Formula, Case, Method, Remark, Lattice constant a [Å], Lattice constant c [Å]
wurtzite Al0.67Sc0.33N with Mg on 8.33% of the cation sites and O on 8.33% of the anion sites, "stress-free, one quasi-random Al28Sc16Mg4N44O4 cell", LDA, not checked against measurements, 3.279, 4.850